Simulation summary

## ferroelectric Pca2_1 Hf0.5Zr0.5O2(001) film sandwiched between Ta-terminated TaN(111) electrodes under short-circuit conditions, 8 cation planes thick, ordered alloy, rock-salt TaN strained to fit the film, abrupt single-domain model, polarization counted from cubic fluorite, with 1 O removed for each outermost cation at its top interface, polarized toward the top interface, at the interface that the polarization points away from
r²SCAN+rVV10 results
remark: not checked against measurements; an electrode reconstructed
density of atomic contacts across the interface between film-side O and electrode-side Ta: 22.7 per nm²
minimum O(film)–Ta(electrode) interatomic distance d_min: 2.12 Å
mean contact distance between the film's oxygen and the electrode's tantalum atoms: 2.18 Å
density of atomic contacts across the interface between film-side Zr and electrode-side Ta: 13.9 per nm²
minimum Zr(film)–Ta(electrode) interatomic distance d_min: 2.90 Å
mean contact distance between the film's zirconium and the electrode's tantalum atoms: 3.44 Å